Calculated properties

[r2SCAN] Cu3Au-type Ni₃Sn, uniaxial [001] strain of +2.4%, laterally clamped: average nearest-neighbour interatomic distance = 2.610 angstrom, shortest bond length from Sn to its first coordination sphere = 2.610 angstrom, maximum first-shell bond length around tin = 2.642 angstrom
[v2-sregTM] orthorhombic Fe₆MoTi₅ [#71]: magnetic moment = 0.12 μB/atom